DFT results

Calculations on S on O's site in alpha-Al2O3 in R-3c (charge +1, spin 1/2, about C2 symmetry, nucleus: Al with 5 O at 1.77 to 2.09 Å and 1 S at 2.28 Å, 2.28 Å from the atom with the most spin, mean of 2 alike) with PBEsol on HSE06 geometries (remark: this charge is never the stable one) yield a ²⁷Al CQ of -7.36 MHz and a local spin population from Voronoi analysis of 0.015 electrons.
With PBEsol on HSE06 geometries, we obtain for the calcium-hydrogen pair (Ca_Al–H_i) in w-AlN (charge -1, spin 1/2, about Cs symmetry, nucleus: Al with 4 N at 1.82 to 1.91 Å, 3.91 Å from the atom with the most spin, mean of 2 alike) (remark: this charge is never the stable one) a ²⁷Al CQ of -4.06 MHz and a local spin population from Voronoi analysis of 0.016 electrons.